Simulation summary

According to DFT (r2SCAN), intermetallic LaY2Mg2 (Cmcm, orthorhombic) has an EFG Vzz (La) of 4.19 ×10²¹ V/m², a (Vxx − Vyy)/Vzz at the La site of 0.08, an absolute value of eQV_zz/h at the lanthanum nucleus of 20.9 MHz and a highest La NQR frequency of 4.47 MHz.
According to DFT (r2SCAN), intermetallic Rb2Au2Pb (C2/c, monoclinic) has an EFG Vzz (Rb) of 5.71 ×10²¹ V/m², a (Vxx − Vyy)/Vzz at the Rb site of 0.93, an absolute value of eQV_zz/h at the rubidium nucleus of 18.4 MHz, a highest Rb NQR frequency of 10.5 MHz, an EFG Vzz (Pb) of 34.3 ×10²¹ V/m² and a (Vxx − Vyy)/Vzz at the Pb site of 0.33.
At the DFT (r2SCAN) level, intermetallic V2W5Mo (Pbam, orthorhombic) shows an EFG Vzz (V) of 0.49 ×10²¹ V/m², a (Vxx − Vyy)/Vzz at the V site of 0.48, an absolute value of eQV_zz/h at the vanadium nucleus of 0.611 MHz, a highest V NQR frequency of 0.128 MHz, an EFG Vzz (Mo) of -2.29 ×10²¹ V/m² and a (Vxx − Vyy)/Vzz at the Mo site of 0.57.
At the DFT (r2SCAN) level, Ca3SiN3H (C2/c) shows an EFG Vzz (Si) of 1.76 ×10²¹ V/m², a (Vxx − Vyy)/Vzz at the Si site of 0.39, an EFG Vzz (H) of -0.097 ×10²¹ V/m², a (Vxx − Vyy)/Vzz at the H site of 0.88, an absolute value of eQV_zz/h at the hydrogen nucleus of 0.0067 MHz and a highest H NQR frequency of 0.0065 MHz.
According to DFT (r2SCAN), CaPbO3 (Pnma) has an EFG Vzz (Ca) of -3.26 ×10²¹ V/m², a (Vxx − Vyy)/Vzz at the Ca site of 0.57, an absolute value of eQV_zz/h at the calcium nucleus of 3.22 MHz, a highest Ca NQR frequency of 0.665 MHz, an EFG Vzz (Pb) of 6.47 ×10²¹ V/m² and a (Vxx − Vyy)/Vzz at the Pb site of 0.49.
According to DFT (r2SCAN), La2Ni4Ga3 (Cmce) has an EFG Vzz (La) of 8.76 ×10²¹ V/m², a (Vxx − Vyy)/Vzz at the La site of 0.23, an absolute value of eQV_zz/h at the lanthanum nucleus of 43.6 MHz and a highest La NQR frequency of 9.30 MHz.
At the r2SCAN+U level, Rb2CoPu3O12 (P-1) shows an EFG Vzz (Rb) of -4.20 ×10²¹ V/m², a (Vxx − Vyy)/Vzz at the Rb site of 0.18, an absolute value of eQV_zz/h at the rubidium nucleus of 13.6 MHz, a highest Rb NQR frequency of 6.81 MHz, an EFG Vzz (Co) of 4.46 ×10²¹ V/m² and a (Vxx − Vyy)/Vzz at the Co site of 0.58.
At the r2SCAN+rVV10 level, yttrium tin telluride (YSnTe) (P4/nmm, tetragonal) shows an EFG Vzz (Y) of 0.65 ×10²¹ V/m², a (Vxx − Vyy)/Vzz at the Y site of 0.00, an EFG Vzz (Sn) of -20.3 ×10²¹ V/m², a (Vxx − Vyy)/Vzz at the Sn site of 0.00, an EFG Vzz (Te) of -2.62 ×10²¹ V/m² and a (Vxx − Vyy)/Vzz at the Te site of 0.00.
At the DFT (r2SCAN) level, CsK5O (C2/c) shows an EFG Vzz (Cs) of 12.7 ×10²¹ V/m², a (Vxx − Vyy)/Vzz at the Cs site of 0.31, an absolute value of eQV_zz/h at the cesium nucleus of 1.06 MHz, a highest Cs NQR frequency of 0.224 MHz, an EFG Vzz (O) of 1.04 ×10²¹ V/m² and a (Vxx − Vyy)/Vzz at the O site of 0.27.
According to r2SCAN+rVV10, Cs6AuI2Br3 (C2/m, monoclinic) has an EFG Vzz (I) of -0.95 ×10²¹ V/m², a (Vxx − Vyy)/Vzz at the I site of 0.98, an absolute value of eQV_zz/h at the iodine nucleus of 15.9 MHz and a highest I NQR frequency of 4.22 MHz.
At the DFT (r2SCAN) level, Ca2Cu2Sn (Immm) shows an EFG Vzz (Ca) of 1.04 ×10²¹ V/m², a (Vxx − Vyy)/Vzz at the Ca site of 0.18, an absolute value of eQV_zz/h at the calcium nucleus of 1.02 MHz, a highest Ca NQR frequency of 0.219 MHz, an EFG Vzz (Cu) of 7.83 ×10²¹ V/m² and a (Vxx − Vyy)/Vzz at the Cu site of 0.04.
At the DFT (r2SCAN) level, intermetallic Ni6Cu2Ga (P42/mnm, tetragonal) shows an EFG Vzz (Cu) of -1.57 ×10²¹ V/m², a (Vxx − Vyy)/Vzz at the Cu site of 0.22, an absolute value of eQV_zz/h at the copper nucleus of 8.33 MHz, a highest Cu NQR frequency of 4.20 MHz, an EFG Vzz (Ga) of -1.86 ×10²¹ V/m² and a (Vxx − Vyy)/Vzz at the Ga site of 0.44.
At the r2SCAN+U level, rubidium molybdenum fluoride (Rb2MoF7) (Pmn21, orthorhombic) shows an EFG Vzz (Mo) of 21.3 ×10²¹ V/m², a (Vxx − Vyy)/Vzz at the Mo site of 0.37, an absolute value of eQV_zz/h at the molybdenum nucleus of 11.4 MHz and a highest Mo NQR frequency of 3.32 MHz.
At the r2SCAN+rVV10 level, CsRbWS4 (P21/m) shows an EFG Vzz (Cs) of 2.36 ×10²¹ V/m², a (Vxx − Vyy)/Vzz at the Cs site of 0.80, an absolute value of eQV_zz/h at the cesium nucleus of 0.195 MHz, a highest Cs NQR frequency of 0.039 MHz, an EFG Vzz (Rb) of -2.82 ×10²¹ V/m² and a (Vxx − Vyy)/Vzz at the Rb site of 0.96.
At the r2SCAN+U+rVV10 level, barium silver manganese chloride (BaAgMnCl6) (P-31c, trigonal) shows an EFG Vzz (Mn) of -0.68 ×10²¹ V/m², a (Vxx − Vyy)/Vzz at the Mn site of 0.00, an absolute value of eQV_zz/h at the manganese nucleus of 5.40 MHz, a highest Mn NQR frequency of 1.62 MHz, an EFG Vzz (Cl) of 14.3 ×10²¹ V/m² and a (Vxx − Vyy)/Vzz at the Cl site of 0.40.
According to r2SCAN+rVV10, cesium lanthanum neptunium sulfide (Cs3La2NpS6) (C2/m, monoclinic) has an EFG Vzz (La) of 6.81 ×10²¹ V/m², a (Vxx − Vyy)/Vzz at the La site of 0.07, an absolute value of eQV_zz/h at the lanthanum nucleus of 33.9 MHz and a highest La NQR frequency of 7.27 MHz.
According to r2SCAN+rVV10, Cs2Sr2NpS6 (C2/m) has an EFG Vzz (Cs) of -10.4 ×10²¹ V/m², a (Vxx − Vyy)/Vzz at the Cs site of 0.37, an absolute value of eQV_zz/h at the cesium nucleus of 0.863 MHz, a highest Cs NQR frequency of 0.182 MHz, an EFG Vzz (Sr) of 3.47 ×10²¹ V/m² and a (Vxx − Vyy)/Vzz at the Sr site of 0.05.
According to DFT (r2SCAN), intermetallic Y2Zn15Al2 (R-3m, rhombohedral) has an EFG Vzz (Y) of 0.65 ×10²¹ V/m², a (Vxx − Vyy)/Vzz at the Y site of 0.00, an EFG Vzz (Al) of -2.08 ×10²¹ V/m², a (Vxx − Vyy)/Vzz at the Al site of 0.00, an absolute value of eQV_zz/h at the aluminum nucleus of 7.36 MHz and a highest Al NQR frequency of 2.21 MHz.
According to DFT (r2SCAN), intermetallic LaV2Fe9 (R-3m, rhombohedral) has an EFG Vzz (La) of -5.66 ×10²¹ V/m², a (Vxx − Vyy)/Vzz at the La site of 0.00, an absolute value of eQV_zz/h at the lanthanum nucleus of 28.2 MHz, a highest La NQR frequency of 6.04 MHz, an EFG Vzz (V) of 0.26 ×10²¹ V/m² and a (Vxx − Vyy)/Vzz at the V site of 0.00.
According to DFT (r2SCAN), SrAu3Al2 (Cmcm) has an EFG Vzz (Sr) of 2.02 ×10²¹ V/m², a (Vxx − Vyy)/Vzz at the Sr site of 0.44, an absolute value of eQV_zz/h at the strontium nucleus of 14.9 MHz, a highest Sr NQR frequency of 2.44 MHz, an EFG Vzz (Al) of -1.08 ×10²¹ V/m² and a (Vxx − Vyy)/Vzz at the Al site of 0.74.
At the DFT (r2SCAN) level, Sc3Mn2RuGe3 (Amm2) shows an EFG Vzz (Mn) of -3.03 ×10²¹ V/m², a (Vxx − Vyy)/Vzz at the Mn site of 0.20, an absolute value of eQV_zz/h at the manganese nucleus of 24.2 MHz, a highest Mn NQR frequency of 7.20 MHz, an EFG Vzz (Ru) of 2.90 ×10²¹ V/m² and a (Vxx − Vyy)/Vzz at the Ru site of 0.11.
At the DFT (r2SCAN) level, intermetallic Sr2PdZn3Ga4 (P-4m2, tetragonal) shows an EFG Vzz (Sr) of 0.85 ×10²¹ V/m², a (Vxx − Vyy)/Vzz at the Sr site of 0.54, an absolute value of eQV_zz/h at the strontium nucleus of 6.29 MHz, a highest Sr NQR frequency of 1.02 MHz, an EFG Vzz (Pd) of 3.59 ×10²¹ V/m² and a (Vxx − Vyy)/Vzz at the Pd site of 0.00.
According to DFT (r2SCAN), Sc3Pd3Ge2Si (P-62m, hexagonal) has an EFG Vzz (Si) of -0.93 ×10²¹ V/m² and a (Vxx − Vyy)/Vzz at the Si site of 0.00.
At the DFT (r2SCAN) level, Hf4CNS2 (P-3m1, trigonal) shows an EFG Vzz (S) of 3.76 ×10²¹ V/m², a (Vxx − Vyy)/Vzz at the S site of 0.00, an absolute value of eQV_zz/h at the sulfur nucleus of 6.30 MHz and a highest S NQR frequency of 3.15 MHz.
According to DFT (r2SCAN), intermetallic Ta6W (C2/m, monoclinic) has an EFG Vzz (W) of 2.97 ×10²¹ V/m² and a (Vxx − Vyy)/Vzz at the W site of 0.85.
At the DFT (r2SCAN) level, La2Y2Mg (C2/m) shows an EFG Vzz (La) of 9.49 ×10²¹ V/m², a (Vxx − Vyy)/Vzz at the La site of 0.19, an absolute value of eQV_zz/h at the lanthanum nucleus of 47.3 MHz, a highest La NQR frequency of 10.1 MHz, an EFG Vzz (Y) of -4.43 ×10²¹ V/m² and a (Vxx − Vyy)/Vzz at the Y site of 0.20.
At the r2SCAN+rVV10 level, francium zinc iodide (FrZnI3) (Cmc21, orthorhombic) shows an EFG Vzz (Fr) of 6.64 ×10²¹ V/m², a (Vxx − Vyy)/Vzz at the Fr site of 0.43, an EFG Vzz (Zn) of -2.81 ×10²¹ V/m², a (Vxx − Vyy)/Vzz at the Zn site of 0.34, an absolute value of eQV_zz/h at the zinc nucleus of 8.28 MHz and a highest Zn NQR frequency of 2.43 MHz.
According to DFT (r2SCAN), intermetallic Nb6MnRu5 (Immm, orthorhombic) has an EFG Vzz (Mn) of -0.60 ×10²¹ V/m², a (Vxx − Vyy)/Vzz at the Mn site of 0.27, an absolute value of eQV_zz/h at the manganese nucleus of 4.76 MHz and a highest Mn NQR frequency of 1.41 MHz.
According to DFT (r2SCAN), intermetallic BaZnAl2 (R-3m, rhombohedral) has an EFG Vzz (Ba) of -2.20 ×10²¹ V/m², a (Vxx − Vyy)/Vzz at the Ba site of 0.00, an absolute value of eQV_zz/h at the barium nucleus of 12.6 MHz, a highest Ba NQR frequency of 6.28 MHz, an EFG Vzz (Zn) of 3.96 ×10²¹ V/m² and a (Vxx − Vyy)/Vzz at the Zn site of 0.00.
According to r2SCAN+rVV10, CrSbS4 (C2/m, monoclinic) has an EFG Vzz (Cr) of 1.16 ×10²¹ V/m², a (Vxx − Vyy)/Vzz at the Cr site of 0.01, an absolute value of eQV_zz/h at the chromium nucleus of 4.21 MHz, a highest Cr NQR frequency of 2.10 MHz, an EFG Vzz (Sb) of -6.74 ×10²¹ V/m² and a (Vxx − Vyy)/Vzz at the Sb site of 0.22.
At the DFT (r2SCAN) level, intermetallic LaMgPd2In4 (Amm2, orthorhombic) shows an EFG Vzz (La) of 8.05 ×10²¹ V/m², a (Vxx − Vyy)/Vzz at the La site of 0.19, an absolute value of eQV_zz/h at the lanthanum nucleus of 40.1 MHz, a highest La NQR frequency of 8.57 MHz, an EFG Vzz (Mg) of -1.27 ×10²¹ V/m² and a (Vxx − Vyy)/Vzz at the Mg site of 0.64.
According to DFT (r2SCAN), Na3ZnB5O10 (P21/c) has an EFG Vzz (Zn) of 4.40 ×10²¹ V/m², a (Vxx − Vyy)/Vzz at the Zn site of 0.19, an absolute value of eQV_zz/h at the zinc nucleus of 13.0 MHz and a highest Zn NQR frequency of 3.86 MHz.